Simulation summary

| Formula | Space group | Method | Remark | Enthalpy of mixing ΔH<sub>mix</sub> from the C2/m end members Ba<sub>2</sub>CaWO<sub>6</sub> and Sr<sub>2</sub>CaWO<sub>6</sub> [meV per atom] |
|---|---|---|---|---|
| monoclinic BaSrCaWO<sub>6</sub> | Cm | PBEsol | doubtful: the cell and its end members may not have kept one structure | 6.494 |